Calculated properties

We ran PBEsol on B2 ScRh (Pm-3m) and found that its bulk modulus K is 154 GPa.
We ran PBEsol+D3(BJ) on Na$_4$AgI$_5$ (Immm) and found that its computed E$_{gap}$ is 2.18 eV.
We ran r2SCAN on RbAgSeTe2 (C2/c) and found that its N(E) within ~0.4 eV of E$_F$ is 0.206 states/eV per atom.
When FrLiHgS$_2$ (I-4m2) is calculated with PBEsol (remark: doubtful), the average ε$_∞$ is 5.968 and the orientationally averaged refractive index in the long-wavelength limit is 2.443.
We ran PET-OMAD-S (machine-learned potential) on NbSi$_5$C$_6$ (P3m1) and found that its lowest zone-centre optic mode frequency (negative when imaginary) is 45.04 1/cm.
We ran PBEsol on Cs₂K₂OIBr (I4mm) (on the lattice of Cs2Rb2OIBr) and found that its lowest zone-centre optic mode frequency (negative when imaginary) is 29.47 1/cm, its average ε$_∞$ is 2.920 and its orientationally averaged refractive index in the long-wavelength limit is 1.709.
We ran PBEsol on SrCa3Ag6Ga2 (R3m) and found that its volume per atom is 21.2 Å^3/atom.
When Sn$_2$Si$_3$ (R3m) (using the Ge$_2$Si$_3$ cell parameters) is calculated with AM05, the N(E) within ~0.2 eV of E$_F$ is 0.091 states/eV per atom.
We ran vdW-DF3-opt2 on Sc$_4$Au$_6$CuAg (I4mm) and found that its E$_f$ is -0.74 eV per atom.
We ran TPSS on TiRuAuPt (Pmmm) (on the lattice of TiRuIrPt) and found that its N(E) within ~0.2 eV of E$_F$ is 0.657 states/eV per atom and its avg. Fermi velocity v$_F$ is 3.430 10⁵ m/s.
When CuGaTe2 (Cm) is calculated with PBEsol+D3, the N(E) within ~0.4 eV of E$_F$ is 0.204 states/eV per atom.
We ran SevenNet-0 (machine-learned potential) on Pt$_2$ZnAl (P4/mmm) and found that its volume per atom is 14.7 Å^3/atom.
When Sc2Au2CdCu (I4/mmm) is calculated with r2SCAN (remark: without LO-TO splitting), the maximum zone-center phonon frequency (no LO-TO splitting) is 259 1/cm.
When Sn$_2$HfS$_3$Se$_3$ (P3m1) is calculated with LDA, the E$_f$ is -0.77 eV per atom.
We ran LDA on Cd$_3$HgZn$_2$Te$_5$Se (Cm) and found that its volume per atom is 30.4 Å^3/atom.
We ran MACE-MPA-0 (machine-learned potential) on MgLu$_2$SiO$_6$ (R-3) (remark: without LO-TO splitting) and found that its maximum zone-center phonon frequency (no LO-TO splitting) is 690 1/cm.
We ran PBEsol on AgAuAlAsS$_4$ (P1) and found that its average distance d$_{avg}$ from Au to the 4 nearest atoms is 2.626 Å.
When KHgInBr$_6$ (P312) is calculated with PBEsol, the static dielectric constant is 9.4.
We ran HSE06 on Nb4B2SnS (P-6m2) and found that its E$_f$ is -0.81 eV per atom.
When HfAs2O6F2 (P-3m1) (on the lattice of HfP2O6F2) is calculated with r2SCAN+D3(BJ) (remark: doubtful: two programs disagree under rVV10), the computed E$_{gap}$ is 4.97 eV.
We ran HSE06 on CaF2 (Fm-3m) and found that its computed E$_{gap}$ is 9.35 eV. Experiment gives it a band gap of 12.0 eV (approximate value).
When Ca2GeSi (Amm2) is calculated with PBEsol, the volume per atom is 23.5 Å^3/atom.
When Ba2CaPbTe4 (P2/m) is calculated with LDA, the E$_f$ is -1.38 eV per atom.
When CuAuCdGeS$_3$Te (P1) is calculated with HSE06, the CBM effective mass is 0.23 m_e.